First-principles data

bare Ru(0001) versus amorphous Si3N4 with 4.3 F and 4.3 NH per nm², initial uptake of tricarbonyl(trimethylenemethane)ruthenium after the inhibitor aniline (100 Pa; a full layer wherever it stays), precursor at 10 Pa
functional: transition-state theory on rev-vdW-DF2//r2SCAN+rVV10 (no better than guessing on published processes)
remark: this method missed its lab check on sticking probabilities; first steps on ideal surfaces, not a film's selectivity; one patch of a glass that a learned potential made; the slab has a lower form; this approach missed its lab check on selectivity; uptake on Ru(0001) may be too high; uptake on fluorinated Si3N4 may be too low
log10 of the uptake rate on Ru(0001) over that on fluorinated Si3N4 (150 °C): 15.9